Calculated properties

At the GGA-PBEsol level, ZrZnGa [C2/m] (on the lattice of ZrAuGa) shows a resistivity ρ at 300 K of 37.2 μΩ-cm.